DFT results

Cd2Hg2ZnS5 (R3m) | r²SCAN | cell volume per atom 24.4 Å^3/atom
Y3CuIn2Al3 (P-62m) | r²SCAN | phonon resistivity ρ_ph perpendicular to c at T = 300 K 30.43 μΩ-cm | ρ_ph(300 K) along c 60.06 μΩ-cm | electron-phonon mass enhancement parameter λ 0.330 | electron mean free path at 300 K 6.260 nm
Y4CSeS2 (P2/m) | MS-PBEl | formation energy -1.66 eV per atom
BaInGaTe4 (P-42m) | r²SCAN | effective mass of electrons 0.25 m_0
Ir₃Ga₂Al (#123) | AM05 | density of states N(E) averaged over approximately E_F ± 0.2 eV 0.392 states/eV per atom
NbIrSi (#216) | evGW0@PBEsol | calculated minimum direct band gap 1.613 eV
Hf₂RuN₃ (#71) | HSE | cell volume per atom 11.0 Å^3/atom
YCu4Zn2 (I4/mmm) | LDA | formation energy -0.26 eV per atom